formula	symmetry	case	theory	remark	result
zinc-blende InAs	F-43m	As on In's site, in the growth that favours it most	r2SCAN+rVV10 with HSE06 band edges	further charges may be stable	formation energy ΔEf with the Fermi level at the center of the bandgap 1.05 eV
chalcopyrite AgAlSe2	-	(101) surface, outermost layer Se, subsurface Al, from the bulk band edges	r²SCAN	-	E_vac − E_CBM 4.27 eV